First-principles data

Crystal, Space group, Case, Theory, Remark, Result
In-Zn-O in the amorphous phase (In:Zn at. ratio 1:1), -, "H atom (of a hydroxyl; nearest O at 1.007 and 1.62 Å; its O has In at 2.12 Å (which has 6 O), In at 2.18 Å (6 O)) at interstitial H (charge -1; as a hydroxyl; nearest metals In at 2.5 Å, In at 2.7 Å, In at 2.8 Å, In at 2.8 Å and In at 3.1 Å)", r²SCAN, "such values missed their lab check, which had only other elements; a learned potential made the glass; it may ionize in a larger cell; metals trap two of the electrons, and in HSE06 such forms are almost never as stable as charge +1", ²H quadrupole coupling C_Q (eQV_zz/h) 0.177 MHz; quadrupolar asymmetry parameter ηQ 0.09
the reaction Si2H6* → SiH3SiH2* + H* on Si-terminated Mo3Si(110) precovered with 17.7 F per nm², -, 1.35 nm² cell, rev-vdW-DF2, "not checked against measurements; the surface itself rearranges; it may split as it lands; the layer rearranges into a higher form than its reference, and a lower one may exist; an adsorbed state may be short-lived", "surface reaction energy ΔE, each adsorbate in its own cell 1.71 eV"
quartz (silicon dioxide), P3₂21, "substitutional magnesium impurity at the silicon site next to a substitutional zirconium impurity at the silicon site, charge -2, atom: O with 1 Zr at 1.84 Å and 1 Mg at 1.92 Å, 1.8 Å from the defect", HSE06 ΔSCF on r2SCAN geometries, such values missed their lab check, ΔEB(O 1s) relative to the perfect crystal -4.95 eV
complexation equilibrium [Ru(H₂O)₆]²⁺ + Br⁻ ⇌ [RuBr(H₂O)₅]⁺ + H₂O in water, -, -, r2SCAN-D4/SMD//B3LYP-D4 with no outer waters, the same calculation in ωB97M-V/SMD missed its lab check; the method's mean absolute error on like measurements is 10.1 log units, log10 of the association constant at 25 °C 9.6